Simulation summary

Ag4CaP2 in Cmmm | SOGGA | calculated band gap 0.00 eV
Cu3AgIr in Cm, (001)-plane biaxial strain: +3.6%, cell clamped out of plane | HSE06 | calculated band gap 0.00 eV